DFT results

We ran LAK on r2SCAN geometries on an O atom (bonded to 3 In and 1 Zn at 1.91 to 2.22 Å) in amorphous In-Ga-Zn-O (In:Ga:Zn = 10:1:1) (melt-quench model no. 3, without defects) (remark: such values missed their lab check; a learned potential made the glass) and found that its ¹⁷O quadrupolar coupling constant C_Q is 1.68 MHz.

We ran r²SCAN on an O atom (bonded to 3 In and 1 Ga at 1.97 to 2.26 Å) in amorphous In-Ga oxide (In:Ga = 1:1) (defect-free, quenched sample 4) (remark: such values missed their lab check; a learned potential made the glass) and found that its ¹⁷O quadrupolar coupling constant C_Q is 2.35 MHz and its quadrupolar asymmetry is 0.74.

We ran r2SCAN with semicore states on an O atom (bonded to 3 In and 1 Zn at 1.99 to 2.27 Å) in amorphous In-Ga-Zn-O (In:Ga:Zn = 5:1:3) (melt-quench model no. 1, without defects) (remark: such values missed their lab check; a learned potential made the glass) and found that its ¹⁷O quadrupolar coupling constant C_Q is -2.33 MHz.

When an O atom (bonded to 2 Ga and 1 Zn at 1.81 to 1.99 Å) (the higher in coupling of 2 such) in a-GaZnO (Ga:Zn = 1:2) (melt-quench model no. 1, without defects) is calculated with HSE06 on r2SCAN geometries (remark: such values missed their lab check; a learned potential made the glass), the ¹⁷O quadrupolar coupling constant C_Q is 5.42 MHz.

We ran HSE06 on r2SCAN geometries on an O atom (bonded to 1 In, 1 Ga and 1 Zn; 2.67 Å from the defect) at an O vacancy holding one H (charge +1; as H on metal; the missing O was bonded to 3 In and 1 Zn; nearest metals In at 2.1 Å, In at 2.3 Å, In at 2.4 Å, Zn at 2.4 Å and Zn at 3.0 Å) in amorphous InGaZnO4 (remark: such values missed their lab check; a learned potential made the glass) and found that its ¹⁷O quadrupolar coupling constant C_Q is 3.34 MHz.

When an O atom (bonded to 2 In and 2 Zn at 1.90 to 2.24 Å) in a-InZnO (In:Zn = 1:1) (melt-quench model no. 3, without defects) is calculated with r²SCAN (remark: such values missed their lab check; a learned potential made the glass), the ¹⁷O quadrupolar coupling constant C_Q is -1.60 MHz and the quadrupolar asymmetry is 0.57.

When an O atom (bonded to 4 In; to 3 In without the defect; 3.73 Å from the defect) at an O vacancy holding one H (charge -1; as H on metal; the missing O was bonded to 2 In and 1 Ga; nearest metals In at 2.0 Å, In at 2.0 Å, In at 3.4 Å, In at 3.4 Å and In at 3.5 Å) in a-InGaO (In:Ga = 3:1) is calculated with HSE06 on r2SCAN geometries (remark: such values missed their lab check; a learned potential made the glass; metals trap two of the electrons, and in HSE06 such forms are almost never as stable as charge +1), the ¹⁷O quadrupolar coupling constant C_Q is -1.37 MHz.

We ran LAK on r2SCAN geometries on an O atom (bonded to 3 In and 1 Zn; 3.62 Å from the defect) at an O vacancy (charge +2; the missing O was bonded to 3 In and 1 Ga; nearest metals In at 2.0 Å, In at 2.4 Å, In at 2.7 Å, Ga at 2.9 Å and In at 3.2 Å) in amorphous In-Ga-Zn-O (In:Ga:Zn = 4:2:3) (remark: such values missed their lab check; a learned potential made the glass) and found that its ¹⁷O quadrupolar coupling constant C_Q is -1.75 MHz.

We ran r2SCAN with semicore states on an O atom (bonded to 4 In at 2.10 to 2.21 Å) in amorphous In2O3 (melt-quench model no. 1, without defects) (remark: such values missed their lab check; a learned potential made the glass) and found that its ¹⁷O quadrupolar coupling constant C_Q is 2.07 MHz.

We ran LAK on r2SCAN geometries on an O atom (neighbours Ga at 1.82 Å (which has 4 O), Ga at 1.86 Å (4 O), Ga at 2.26 Å (6 O); 3.68 Å from the defect) at an O vacancy holding one H (charge +1; as H on metal; the missing O was bonded to 1 In and 2 Zn; nearest metals Zn at 1.8 Å, In at 2.0 Å, Zn at 2.8 Å, Zn at 2.9 Å and Zn at 3.0 Å) in amorphous In-Ga-Zn-O (In:Ga:Zn = 1:1:2) (remark: such values missed their lab check; a learned potential made the glass) and found that its ¹⁷O quadrupolar coupling constant C_Q is 5.07 MHz and its quadrupolar asymmetry is 0.55.

We ran HSE06 on r2SCAN geometries on an O atom (bonded to 3 In and 1 Zn; 3.01 Å from the defect) at interstitial H (charge +1; as a hydroxyl; nearest metals In at 2.6 Å, Zn at 2.7 Å, In at 2.7 Å, In at 2.7 Å and In at 2.8 Å) in amorphous In-Ga-Zn-O (In:Ga:Zn = 2:1:2) (remark: such values missed their lab check; a learned potential made the glass) and found that its ¹⁷O quadrupolar coupling constant C_Q is -2.41 MHz.

When an O atom (bonded to 1 In and 2 Ga; to 1 In, 1 Ga and 1 Zn without the defect; 1.62 Å from the defect) at an O vacancy (charge +2; the missing O was bonded to 1 In and 2 Ga; nearest metals In at 1.8 Å, Ga at 2.1 Å, Ga at 2.9 Å, Zn at 3.2 Å and Ga at 3.3 Å) in amorphous In-Ga-Zn oxide (In:Ga:Zn = 1:2:1) is calculated with HSE06 on r2SCAN geometries (remark: such values missed their lab check; a learned potential made the glass), the ¹⁷O quadrupolar coupling constant C_Q is 6.72 MHz.